Simulation summary

Task: estimate the r2SCAN+D3(BJ) result for NbScB3 (001) (Cmcm) (film 6.2 angstroms in thickness).
Answer: vacuum work function 3.70 eV

Task: estimate the r²SCAN result for the (11-20) surface of RhPd2In6 (P-3m1) (4.5 Å film).
Answer: vacuum work function 4.29 eV

Q: What does r²SCAN give for Nb2Ti2ZrN5 (110) (I4mm) (film 8.7 angstroms in thickness)?
A: The vacuum work function is 2.53 eV.

Q: What does PBEsol give for AgPdY2 (110) (P4/mmm) (film 9.9 angstroms in thickness)?
A: The vacuum work function is 3.23 eV.